Computed values

ordered GaSb0.5P0.5 in P-4m2, #115; HSE06 + spin-orbit coupling; Sa (undoped, 600 K) -186 μV/K; Sa (undoped, 900 K) -142 μV/K; intrinsic c-axis thermopower at 600 K -306 μV/K; intrinsic c-axis thermopower at 900 K -183 μV/K